DFT results

NaNpI₄ (C2/m, monoclinic); r²SCAN+rVV10; electrons per atom (filled shells, Np 6d) 1.9; electrons per atom (filled shells, Np 5f) 4.2; band centre from the valence band top (filled shells, Np 5f) -0.47 eV; electrons per atom (filled shells, I 5p) 5.3; band centre from the valence band top (filled shells, I 5p) -2.29 eV